Calculated properties

crystal	space group	system	functional	lattice constant a [angstrom]	c lattice constant [angstrom]	mean dopant–neighbour distance over the 6 closest atoms [angstrom]	relative variation of the volume per atom [%]
Zr2TiN3 (zirconium titanium nitride)	P-3m1	Mn substitutional on Ti, substitution level 1/4	DFT-PBEsol	3.163	7.651	2.214	0.529